S-site Se (Se_S) (site 2 of 10) in silver zinc indium sulfide AgZn3InS5 (P1) (site fraction 1/20) was studied in vdW-DF2 (remark: doubtful: it includes the strain energy of another functional's geometry), where its energy of substitution equals 0.45 eV.
Within DFT-HSE06, As substituting for P (3-fold site) in BaP3 (C2/m) (1 in 24) (remark: doubtful: it includes the strain energy of another functional's geometry) is found to have an energy of substitution of 0.26 eV.
Pd substituting for Al in WAlO4 (C2/m) (1 in 8) was studied in DFT-r2SCAN, where its energy of substitution equals 7.70 eV.
Within DFT-r2SCAN, Ti substituting for In in chalcopyrite AgInSe2 (I-42d) (1 in 8) is found to have an energy of substitution of -0.81 eV.
Within DFT-r2SCAN, Zn-site Mg (Mg_Zn) in copper zinc oxide Cu6ZnO8 (Fm-3m) (site fraction 1/4) is found to have an energy of substitution of -3.01 eV.
Within N12, O-site P (P_O) (next to 3 Sn) in manganese tin oxide Mn2Sn3O8 (C2/m) (site fraction 1/16) (remark: doubtful: it includes the strain energy of another functional's geometry) is found to have an energy of substitution of 3.81 eV.
Ba-site Zr (Zr_Ba) (14-fold site) in barium magnesium silicide Ba2Mg3Si4 (P-1) (site fraction 1/8) was studied in DFT-HSE06, where its energy of substitution equals 2.29 eV.
Within r2SCAN+SOC, Ti-site Sc (Sc_Ti) in titanium trialuminide (TiAl3) (C2/m) (site fraction 1/9) is found to have an energy of substitution of 0.40 eV.